DFT results

formula  system  functional  remark  Hf 4f7/2 core ionization energy (relative to the vacuum level of the surface with no adsorbate, calibrated using one experimental peak) [eV]
bare monoclinic HfO2(001)  surface Hf atom (bonded to 4 O, and to 2 F of the adsorbate; 0.8 Å below the adsorbate-free surface's top heavy atom) beside reacted SiF4 (split into F3Si (on Hf and O) and F (on Hf)), coverage 0.95 per nm²  PBEsol ΔSCF on r²SCAN+rVV10 geometries  its lab check passed, but had no case like this; the surface is metastable, as it has a lower form; its calibration, in a metal, may not carry over; other products may be lower; less sure for a transition metal in a compound  22.08